| crystal | system | theory | remark | defect formation enthalpy ΔH_f [eV] |
|---|---|---|---|---|
| Engel's salt (KMgH9C2O10) | neutral lithium interstitial (Li_i), 46-atom cell, from the pure elements | GAM | doubtful: it includes the strain energy of another functional's geometry | 1.58 |